Calculated properties

DD-PBE0 on HSE06 geometries run on β-gallium sesquioxide, lithium–hydrogen defect pair (Li(Ga)–H(i)), charge 0, spin 1/2, on the Ga site with 4 O at a mean 1.84 Å, about C1 symmetry, nucleus: Ga with 4 O at 1.82 to 1.86 Å, 3.3 Å from the atom with the most spin finished: e²qQ/h for ⁶⁹Ga = 17.1 MHz, N↑ − N↓ in the atom's Voronoi cell = -0.002 electrons
DFT-HSE06 run on wurtzite GaN (P63mc), Mn on Ga's site next to Sn on Ga's site, charge +1, spin 2, about C1 symmetry, nucleus: Ga with 4 N at 1.94 to 1.96 Å, 3.16 Å from the atom with the most spin finished: e²qQ/h for ⁶⁹Ga = 6.06 MHz, asymmetry parameter of the electric-field-gradient (EFG) tensor = 0.80, N↑ − N↓ in the atom's Voronoi cell = 0.010 electrons, site-projected net spin of s character (PAW sphere) = 0.004 electrons, p-orbital spin population in the atom's PAW sphere = 0.007 electrons, atomic d spin population ρ_d (PAW sphere) = 0.001 electrons